First-principles data

Q: What does r2SCAN + one-dimensional multiphonon theory with HSE06 coupling give for Sb_Si–Bi_Si in Si (M_tot = 1 μ_B at q = +1, M_tot = 0 μ_B at q = 0) (remark: it has rearranged away from the named sites; the pair isn't bound at some charges; one vibration describes it poorly; from an extrapolated curve; such values missed their lab check badly, and real capture can be far faster)?
A: The hole capture cross section by direct multiphonon emission at 300 K for the defect in charge state 0 is 1.3e-16 cm².

Q: What does DD-r2SCAN + one-dimensional multiphonon theory with HSE06 coupling give for Pt on Mg's site in MgO (Fm-3m) (net spin 0 μB at charge +2 and 1 μB at charge +1) (remark: the carrier changes its orbital on the way; from an extrapolated curve; other routes probably dominate; such values missed their lab check badly, and real capture can be far faster)?
A: The electron capture cross section by direct multiphonon emission at 300 K for the defect in charge state +2 is 2.1e-22 cm².

Task: estimate the HISS + one-dimensional multiphonon theory with HSE06 coupling result for Li on Al's site in α-Al2O3 (R-3c) (net spin 1 μB at charge +1 and 0 μB at charge 0) (remark: such values missed their lab check badly, and real capture can be far faster).
Answer: hole capture cross section by direct multiphonon emission at 300 K for the defect in charge state 0 2.3e-15 cm²

Task: estimate the HSE06 + one-dimensional multiphonon theory result for a Te_O center in c-In2O3 (net magnetization 1 μB (q = +3), 0 μB (q = +2), metastable geometry for q = +2) (remark: it has rearranged away from the named sites; one charge is never the lowest (negative U); from an extrapolated curve; such values missed their lab check badly, and real capture can be far faster).
Answer: electron capture cross section by direct multiphonon emission at 300 K for the defect in charge state +3 2.9e-14 cm², electron capture cross section by direct multiphonon emission at 150 K for the defect in charge state +3 7e-14 cm², electron capture cross section by direct multiphonon emission at 450 K for the defect in charge state +3 1.7e-14 cm², electron trapping coefficient at 300 K via direct multiphonon emission, trap charge state +3 prior to capture 7.4e-07 cm³/s and local Arrhenius activation energy of the electron-capture cross-section σn at about 300 K, trap charge +3 before capture -0.03 eV